{"compound": "rhombohedral BaFe3PtSb12", "space_group": "R-3, #148", "system": "temperature: 300, grain: 50", "method": "Boltzmann equation in PET-MAD, on a structure that the potential relaxed and DFT didn't", "κC/(κP + κC) at 300 K (phonon BTE, ML potential) [%]": 2.34, "four-phonon scattering fraction for heat-carrying phonons at 300 K (BTE, MLIP) [%]": 4.6, "κ-weighted median phonon MFP (MLIP, BTE, 300 K) [nm]": 123.6, "aa component of the lattice thermal conductivity tensor at 300 K (phonon Boltzmann equation, ML interatomic potential) [W/m-K]": 7.39, "MLIP-BTE κl ∥ b at 300 K [W/m-K]": 7.39, "c-axis phonon thermal conductivity κph at T = 300 K (Boltzmann transport equation, MLFF) [W/m-K]": 7.48}